- PtLi8 (I4/mmm, #139): BEEF-vdW mean atomic volume 17 Å³/atom
- Sr3Zn6Al3PbGe2 (Fmm2, #42): PET-OMat-S (machine-learned potential) B0 48 GPa
- ordered Ti0.5Zr0.5SSe (P-3m1, #164): r2SCAN+D3(BJ) heat of formation -1.6 eV per atom
- SiH2Br2 (C2/c, #15), under 6 GPa: r2SCAN+D3(BJ) mean atomic volume 16 Å³/atom
- MgCeNi2P2 (P-3m1, #164): r²SCAN DOS within ~0.2 eV of EF 0.538 states/eV per atom
- NbZn2Tl (P4/mmm): DFT-LDA DOS within ~0.2 eV of EF 0.250 states/eV per atom, average electron speed at the Fermi level 6.414 10⁵ m/s
- W2CoNiSi2 (R-3m, #166): PBEsol+DMFT highest long-lived on-site d-electron moment in the paramagnetic (PM) phase 0.124 Bohr magnetons, largest instantaneous d-shell magnetic moment 1.366 Bohr magnetons, QP mass enhancement 1.121
- Ti2MoRh (Fm-3m, #225): optB86b-vdW DOS within ~0.4 eV of EF 0.818 states/eV per atom